Simulation summary

SiC (F-43m), antiphase boundary on (110), after sliding sideways from the ideal structure, with 10×10²⁰ free electrons per cm³ by LDA on r²SCAN geometries (remark: not checked against measurements) -> fault energy per unit area 2088 mJ/m²
aluminum nitride (P63mc), I2-type BSF on (0001) by r2SCAN meta-GGA -> fault energy per unit area 213 mJ/m², unrelaxed fault energy 226 mJ/m²